Calculated properties

Calculations on tetragonal BaMgGa (P4/nmm) with DFT-PBEsol yield an electronic density of states near the Fermi level (within about 0.2 eV) of 0.771 states/eV per atom, a G_VRH of 15.35 GPa, an isotropic Young's modulus in the Voigt–Reuss–Hill (VRH) scheme of 38.56 GPa, an elastic stiffness constant C11 of 55.55 GPa, an elastic stiffness constant C12 of 12.55 GPa and an elastic stiffness constant C13 of 17.82 GPa.
With DFT-PBEsol, we obtain for C11b Ti2Pd an electronic density of states near the Fermi level (within about 0.2 eV) of 0.619 states/eV per atom and an average Fermi velocity of 4.247 10⁵ m/s.
With DFT (LDA), we obtain for 1T-molybdenum(IV) telluride (cell parameters taken from VTe2) an electronic density of states near the Fermi level (within about 0.2 eV) of 0.447 states/eV per atom and an average Fermi velocity of 3.797 10⁵ m/s.
With DFT-PBEsol, we obtain for MnP-type tungsten monophosphide (Pnma) ((001)-plane biaxial strain: +3%) an electronic density of states near the Fermi level (within about 0.2 eV) of 0.438 states/eV per atom, a strain-induced change in total energy of 24.65 meV per atom and an average in-plane stress (tensile positive) of 8.705 GPa.
With HISS, we obtain for orthorhombic Rh5Sn3 (Cmmm) an electronic density of states near the Fermi level (within about 0.2 eV) of 0.349 states/eV per atom.
With r2SCAN+SOC, we obtain for Y2PtTe (R-3m) an electronic density of states near the Fermi level (within about 0.2 eV) of 0.488 states/eV per atom and an average Fermi velocity of 2.835 10⁵ m/s.
Calculations on rhombohedral Ta4W (R-3m) (uniaxial strain ∥ [11-20]: -3%) with DFT-r2SCAN yield an electronic density of states near the Fermi level (within about 0.2 eV) of 1.009 states/eV per atom and a σ (uniaxial, tension positive) of -5.574 GPa.
Calculations on orthorhombic Si4C3Ge (Pmm2) with DFT (LDA) yield an electronic density of states near the Fermi level (within about 0.2 eV) of 0.101 states/eV per atom.